Computed values

| compound | symmetry | theory | atomic volume [Å³/atom] |
|---|---|---|---|
| RuWO<sub>4</sub> | I4<sub>1</sub>md, No. 109 | MACE-MPA-0 (machine-learned potential) | 11.4 |